Computed values

## tetragonal Rb$_2$MoOF$_5$ (space group #107)
HSE06 results
theoretical E$_g$^dir: 3.30 eV

## monoclinic MgH$_2$P$_2$O$_7$ (space group #15)
HSE06 results
theoretical E$_g$^dir: 7.99 eV
theoretical band gap with SOC: 7.94 eV

## orthorhombic TlNiUS$_3$ (space group #63)
HSE06 results
theoretical E$_g$^dir: 1.87 eV

## monoclinic Cs$_2$LiPuI$_6$ (space group #12)
HSE06 results
theoretical E$_g$^dir: 3.12 eV